DFT results

At the r²SCAN+rVV10 level, LiPS₂Y₂ in P3̄m1, trigonal shows a formation enthalpy of -2.04 eV atom⁻¹.